* MnPd4Pt [P2/m]: r2SCAN + SOC m<sub>L</sub>(Mn) with spins along the c direction 0.029 μB, Mn orbital moment for magnetization along the a axis 0.020 μB
* NiPd2Pt6 [C2/m]: r2SCAN + SOC m<sub>orb</sub>(Ni) for M ∥ [0.02 0 1] 0.018 μB, m<sub>orb</sub>(Pd) for M ∥ [0.02 0 1] 0.004 μB, orbital moment μ<sub>L</sub> of Ni for b-axis magnetisation -0.003 μB, orbital moment μ<sub>L</sub> of Pd for b-axis magnetisation -0.005 μB